Computed values

According to r²SCAN, the alpha-cristobalite germanium dioxide (001) surface (P41212) (7.2 Å thin film) has a valence band maximum below the vacuum level of 8.33 eV.

At the PBEsol level, LaTiSb2 (P4/nmm) shows a formation enthalpy of -0.83 eV per atom.

At the PBEsol level, CdSe (Pmmn) shows a formation enthalpy of -0.49 eV per atom. In experiments on CdSe (α, P63mc), the formation enthalpy is -146.2 kJ/mol (298.15 K, vapour pressure).

According to HSE06, the Sc4PtNi2Au (10-10) surface (R-3m) (3.9 Å thin film) (remark: doubtful: it includes the strain energy of another functional's geometry) has a surface energy γ of 1.45 J/m².

At the r²SCAN level, a neutral Mn-site vacancy (VMn) in MnPd2Ga (P4/mmm) (supercell of 32 atoms) shows a near-Fermi-level density of states (DOS, window half-width ≈ 0.4 eV) of 0.398 states/eV per atom, a near-EF spin polarization of -26.88 %, a net magnetic moment of the simulation cell (spin only) of 32.18 Bohr magnetons and a maximum local spin moment of 4.285 Bohr magnetons.

At the PBEsol level, a neutral V-on-Nb antisite (site 2 of 2) in VNbO4 (Cm) (36-atom cell) shows a mean outward relaxation of the nearest neighbours around the defect of -0.020 Å and a largest displacement of a host atom of 0.130 Å.

At the HSE06 level, the BaGa2Al4 (110) surface (Cmmm) (8.6 Å thin film) shows a work function of 3.87 eV.

According to r²SCAN, the Au2In2Bi (100) surface (Cmc21) (8.6 Å thin film) has a near-Fermi-level density of states (DOS, window half-width ≈ 0.2 eV) of 0.354 states/eV per atom.